First-principles data

the oxidative attack of H2O2 on the Si–Sn bond of the SiH2(OH)–SnH3 cluster model of SiGeSn in water (explicit solvation by 3 extra waters, 1 molar etchant, oxidation in more than one elementary step) was studied in DLPNO-CCSD(T)/CBS//B3LYP-D4 plus ωB97M-V/SMD solvation (remark: this method missed its lab check), where its log10 of the Eyring rate constant per bond (s⁻¹) at 25 °C and 1 M etchant equals -2.9.
Ge-O bond scission in GeF3-OSi(OH)3 (Ge silicate cluster model) by H2O2 in water without O-O bond cleavage (3 additional explicit water molecules, 1 M etchant, associative mechanism) was studied in r²SCAN-D4/SMD//B3LYP-D4 (remark: this method missed its lab check; the change with temperature is unreliable; counts from a minimum that may not be reached), where its log10 of the Eyring rate constant per bond (s⁻¹) at 80 °C and 1 M etchant equals 6.8.
the aqueous cleavage of the Si-O bond of Si(OH)3-OH by H3PO4 (2 further explicit waters, etchant at 1 mol/L, associative path) was studied in DLPNO-CCSD(T)/CBS//B3LYP-D4 plus ωB97M-V/SMD solvation (remark: this method missed its lab check; the change with temperature is unreliable), where its log10 of the Eyring rate constant per bond (s⁻¹) at 80 °C and 1 M etchant equals 2.1 and its log10 of the Eyring rate constant per bond (s⁻¹) at 160 °C and 1 M etchant equals 2.2.
the hydrolysis of the Si–Cl bond in Si(SiH3)3–Cl (a cluster model of halogen-etched silicon) in aqueous solution (no added explicit water, 1 mol L⁻¹ etchant, direct reaction path bypassing any adduct) was studied in r²SCAN-D4/SMD//B3LYP-D4 (remark: this method missed its lab check; the change with temperature is unreliable), where its per-bond log10 TST rate (rate in s⁻¹) in water alone at T = 80 °C equals -3.2 and its per-bond log10 TST rate (rate in s⁻¹) in water alone at T = 160 °C equals -1.0.
Within PBE0-D3(BJ)/SMD//B3LYP-D4, aqueous OH⁻ scission of the corner Si-C bond of Si(OH)-CH2 in the Si4(CH2)6 cage cluster (other corners H-terminated), modelling SiC (3 additional explicit water molecules, 1 M etchant, associative mechanism) (remark: this method missed its lab check; the change with temperature is unreliable) is found to have a log10 of the Eyring rate constant per bond (s⁻¹) at 80 °C and 1 M etchant of -8.3.
Within PBE0-D3(BJ)/SMD//B3LYP-D4, the HCl-mediated oxidation of the Si-H linkage of cluster Si(GeH3)3-H (SiGe model) by H2O2 in H2O (concerted oxidation pathway, 3 extra explicit waters, 1 mol L⁻¹ pre-associated etchant) (remark: this method missed its lab check; the change with temperature is unreliable) is found to have a log10 of the Eyring rate constant per bond (s⁻¹) at 80 °C and 1 M preassociated etchant of -5.6.
Within r²SCAN-D4/SMD//B3LYP-D4, the reaction of the silicon oxynitride model cluster Si(OSiH3)3-NHSiH3 with H3PO4 and H3O⁺ in water to break the Si–N bond (3 extra explicit H2O, [preassociated etchant] = 1 M, associative mechanism) (remark: this method missed its lab check; the change with temperature is unreliable; ωB97M-V's Si-N barriers are far below those from measured etch rates) is found to have a log10 of the Eyring rate constant per bond (s⁻¹) at 80 °C and 1 M preassociated etchant of 4.2 and a log10 of the Eyring rate constant per bond (s⁻¹) at 160 °C and 1 M preassociated etchant of 3.8.
Within PBE0-D3(BJ)/SMD//B3LYP-D4, the aqueous cleavage of the Si-O bond of Si(OH)3-OH by OH⁻ (no further explicit waters, etchant at 1 mol/L, associative path) (remark: this method missed its lab check; the change with temperature is unreliable; with so few waters the barrier may be far off) is found to have a log10 of the Eyring rate constant per bond (s⁻¹) at 80 °C and 1 M etchant of 3.7.
solution-phase (water) cleavage of Si-H in cluster SiH2(GeH3)-H representing SiGe, by H2O aided by NH3 (3 additional explicit water molecules, 1 M etchant, associative mechanism) was studied in PBE0-D3(BJ)/SMD//B3LYP-D4 (remark: this method missed its lab check; the change with temperature is unreliable), where its log10 of the Eyring rate constant per bond (s⁻¹) at 80 °C and 1 M etchant equals -1.2.
the aqueous cleavage of the Si-Cl bond of Si(SiH3)3-Cl (a cluster model of silicon after a halogen's etch) by HF (4 further explicit waters, etchant at 1 mol/L, associative path) was studied in r²SCAN-D4/SMD//B3LYP-D4 (remark: this method missed its lab check; the change with temperature is unreliable), where its log10 of the Eyring rate constant per bond (s⁻¹) at 80 °C and 1 M etchant equals 5.5.
the aqueous cleavage of the Si-C bond of Si(OH)3-CF3 (a cluster model of a low-k film, as made or after a plasma) by HF (3 further explicit waters, etchant at 1 mol/L, associative path) was studied in r²SCAN-D4/SMD//B3LYP-D4 (remark: this method missed its lab check; the change with temperature is unreliable), where its log10 of the Eyring rate constant per bond (s⁻¹) at 80 °C and 1 M etchant equals 0.3.
the oxidative attack of H2O2 on the In–P bond of the In(OH)2(H2O)–PH2 cluster model of InP in water (explicit solvation by 3 extra waters, 1 molar etchant, oxidation in more than one elementary step) was studied in LC-ωPBE-D3(BJ)/SMD//B3LYP-D4 (remark: this method missed its lab check; the change with temperature is unreliable; B3LYP-D4 and ωB97M-V disagree, so the saddle may be misplaced; the metal has fewer neighbors than in many solids, so may react far more easily than its film; the metal may hold too few waters; ωB97M-V's barriers on metals are below measured ones), where its log10 of the Eyring rate constant per bond (s⁻¹) at 80 °C and 1 M etchant equals -7.8.
the aqueous cleavage of the Si-Sb bond of SiF3-SbH2 (a cluster model of antimony-doped silicon) by F⁻ (3 additional explicit water molecules, 1 M etchant, associative mechanism) was studied in PBE0-D3(BJ)/SMD//B3LYP-D4 (remark: this method missed its lab check; the change with temperature is unreliable; rough, as its top isn't a saddle), where its log10 of the Eyring rate constant per bond (s⁻¹) at 80 °C and 1 M etchant equals 6.0.
Within LC-ωPBE-D3(BJ)/SMD//B3LYP-D4, the NH3-promoted aqueous hydrolysis of the Si–O bond in the borosilicate glass model cluster Si(OH)3–OB(OH)2 (3 additional explicit water molecules, 1 M etchant, associative mechanism) (remark: this method missed its lab check; the change with temperature is unreliable) is found to have a log10 of the Eyring rate constant per bond (s⁻¹) at 80 °C and 1 M etchant of 3.1.
Within r²SCAN-D4/SMD//B3LYP-D4, Si-Si bond cleavage in Si(OH)3-SiH2SiH3 (a cluster model of silicon) by OH⁻ in aqueous solution (3 additional explicit water molecules, 1 M etchant, associative mechanism) (remark: this method missed its lab check; the change with temperature is unreliable) is found to have a log10 of the Eyring rate constant per bond (s⁻¹) at 80 °C and 1 M etchant of 5.2.
Within ωB97M-V/SMD//B3LYP-D4, the aqueous cleavage of the Zn-O bond of Zn(OH)(H2O)2-OIn(OH)2(H2O) (a cluster model of an oxide of In, Ga, Zn or Sn, such as IGZO or ITO) by water (extra explicit H2O: 3, medium: pure water, reaction: hydrolysis) (remark: this method missed its lab check; the change with temperature is unreliable; the metal has fewer neighbors than in many solids, so may react far more easily than its film; the metal may hold too few waters; ωB97M-V's barriers on metals are below measured ones; forms with a further bridge, which can be much lower, were left out) is found to have a per-bond log10 TST rate (rate in s⁻¹) in water alone at T = 80 °C of 7.1, a largest free energy barrier at 160 °C measured from the reactants or any preceding minimum of 43.3 kJ/mol and a per-bond log10 TST rate (rate in s⁻¹) in water alone at T = 160 °C of 7.7.